| Formula | System | Theory | Remark | Core-level C 1s binding-energy shift (relative to C bonded to 2 C in gaseous hexyne) [eV] | Initial-state part of the C 1s shift (relative to C bonded to 2 C in gaseous hexyne) [eV] | Final-state (screening) part of the C 1s shift (relative to C bonded to 2 C in gaseous hexyne) [eV] |
|---|---|---|---|---|---|---|
| am-SiO₂ with a surface concentration of 4.1 Si-CH₃ moieties per nm² | C atom (in C6H10; bonded to 2 C, and to Si of the surface) of reacted 3-hexyne (turned into C7H13 (with CH3 from the slab, on Si)), coverage 0.69 per nm² | r2SCAN ΔSCF on r2SCAN+rVV10 geometries | not checked against measurements; one small patch, and a learned potential made the glass; other products may be lower | -1.24 | 0.07 | -1.31 |